First-principles data

Task: estimate the r2SCAN+rVV10 result for ordered InSe0.75S0.25 [Cm].
Answer: hole conductivity effective mass (directional harmonic mean) 0.217 m_0

Task: estimate the PBE result for CsRb5O2Br2 [I4/mmm].
Answer: hole conductivity effective mass (directional harmonic mean) 0.866 m_0

Task: estimate the r2SCAN result for Hg2ZnTe3 [Imm2] (remark: doubtful: the gap is so narrow that the bands may be inverted).
Answer: hole conductivity effective mass (directional harmonic mean) 0.054 m_0

Task: estimate the r2SCAN+rVV10 result for Ge2Bi2Se5 [P-3m1].
Answer: hole conductivity effective mass (directional harmonic mean) 0.236 m_0

Task: estimate the r2SCAN result for Na4Ag3AuTe2Se2 [Fmm2].
Answer: hole conductivity effective mass (directional harmonic mean) 0.187 m_0

Q: What does vdW-DF give for InGa2P2As [Cm]?
A: The hole conductivity effective mass (directional harmonic mean) is 0.154 m_0.

Task: estimate the PBEsol result for InZnSiN3 [Cc].
Answer: hole conductivity effective mass (directional harmonic mean) 0.803 m_0

Task: estimate the r2SCAN+rVV10 result for NiClI [R3m] (remark: doubtful).
Answer: hole conductivity effective mass (directional harmonic mean) 0.623 m_0

Task: estimate the r2SCAN result for LiMg4B3N6 [Im-3m].
Answer: hole conductivity effective mass (directional harmonic mean) 1.114 m_0 and highest phonon frequency at q = 0 for the cell used in the calculation 1902 1/cm

Task: estimate the PBE result for In3AlO6 [R3] (remark: doubtful).
Answer: hole conductivity effective mass (directional harmonic mean) 1.748 m_0

Task: estimate the PBEsol result for HfSnS4 [Imma].
Answer: hole conductivity effective mass (directional harmonic mean) 0.322 m_0

Q: What does LDA give for β-gallium(II) sulfide [P6_3/mmc]?
A: The hole conductivity effective mass (directional harmonic mean) is 0.350 m_0.